boehmite (aluminum oxide hydroxide) in Cmc2₁ was studied in r2SCAN and r2SCAN+rVV10 (remark: signs depend on the cell's orientation), where its r42 (ionic) equals -1.60 pm/V, its r23 (ionic) equals -1.13 pm/V, its r33 (ionic) equals -0.94 pm/V, its r13 (ionic) equals -0.40 pm/V and its r51 (ionic) equals 0.05 pm/V.

Mo3Se2S4 in P-6m2 was studied in r2SCAN and r2SCAN+rVV10, where its high-frequency dielectric constant equals 11.6, its ε_ionic equals 0.16, its refr. index equals 3.41, its Δn equals 1.537, its normal-incidence reflectance below the band gap equals 0.299 and its electronic part of the polarisability (αel) equals 32.6 Å³ per formula unit.